DFT results

With PBEsol+DMFT, we obtain for Al2Ni3As in No. 166 a calculated band gap Eg of 0.00 eV.
With SOGGA11, we obtain for Ag2Sn in No. 15 a mean atomic volume of 21.2 Å^3/atom.